Simulation summary

La2Ir4CuGa3 (P-4m2, #115) by r2SCAN -> mean Bader basin volume V_Bader of La 20.4 Å^3, mean Bader basin volume V_Bader of Ir 23.1 Å^3, mean Bader basin volume V_Bader of Cu 13.4 Å^3, mean Bader basin volume V_Bader of Ga 13.2 Å^3
Ti3PdPtIn3 (P-6) by r2SCAN -> mean Bader basin volume V_Bader of Ti 11.3 Å^3, mean Bader basin volume V_Bader of Pd 21.3 Å^3, mean Bader basin volume V_Bader of Pt 23.2 Å^3, mean Bader basin volume V_Bader of In 22.2 Å^3
Ba4CoI2O12 (R-3m, #166) by r2SCAN -> mean Bader basin volume V_Bader of Ba 21.7 Å^3, mean Bader basin volume V_Bader of Co 9.3 Å^3, mean Bader basin volume V_Bader of I 8.4 Å^3, mean Bader basin volume V_Bader of O 13.0 Å^3
CrTiTe4 (C2/m, #12) by r²SCAN+rVV10 -> mean Bader basin volume V_Bader of Cr 11.9 Å^3, mean Bader basin volume V_Bader of Ti 10.8 Å^3, mean Bader basin volume V_Bader of Te 34.5 Å^3
BiPuO4 (I41/amd, #141) by r²SCAN+U -> mean Bader basin volume V_Bader of Bi 15.4 Å^3, mean Bader basin volume V_Bader of Pu 14.9 Å^3, mean Bader basin volume V_Bader of O 12.4 Å^3
Rb2AgFeCl6 (Fm-3m, #225) by r²SCAN+U+rVV10 -> mean Bader basin volume V_Bader of Rb 27.8 Å^3, mean Bader basin volume V_Bader of Ag 17.5 Å^3, mean Bader basin volume V_Bader of Fe 9.2 Å^3, mean Bader basin volume V_Bader of Cl 28.9 Å^3
CeHBrCl (P63mc, #186) by r²SCAN+rVV10 -> mean Bader basin volume V_Bader of Ce 19.0 Å^3, mean Bader basin volume V_Bader of H 8.0 Å^3, mean Bader basin volume V_Bader of Br 35.1 Å^3, mean Bader basin volume V_Bader of Cl 30.5 Å^3
La4GeTeSe2 (P2/m) by r²SCAN+rVV10 -> mean Bader basin volume V_Bader of La 24.0 Å^3, mean Bader basin volume V_Bader of Ge 37.0 Å^3, mean Bader basin volume V_Bader of Te 40.6 Å^3, mean Bader basin volume V_Bader of Se 34.4 Å^3